Within SevenNet-l3i5 (machine-learned potential), AlNbCo6 in P4/mmm is found to have a lowest ω_opt(Γ) (< 0 if imaginary) of 104.1 1/cm.
ZrHfS4 in P-4m2 was studied in DFT (PBEsol), where its calculated energy band gap equals 0.67 eV.